Computed values

Task: estimate the MGGAC result for the In$_\text{Pd}$ defect in PdNiGe in #129 (12.5% In doping).
Answer: density of states within about 0.4 eV of the Fermi level 0.387 states/eV per atom

Q: What does r²SCAN give for MnFe5Sn2 in Amm2?
A: The density of states within about 0.4 eV of the Fermi level is 0.589 states/eV per atom, the spin polarisation near the Fermi level is -25.00 % and the largest spin moment on one atom is 3.060 μB.

Q: What does HSE06 give for Hf$_{2}$N$_{2}$Se in #194?
A: The energy of formation is -1.79 eV per atom.

Q: What does r²SCAN give for a neutral P-on-In antisite (next to 4 As) in In8PAs6Sb in Fmm2 (32-atom cell)?
A: The mean outward shift of the defect site's first shell of neighbours is -0.103 Å and the largest shift of a host atom is 0.105 Å.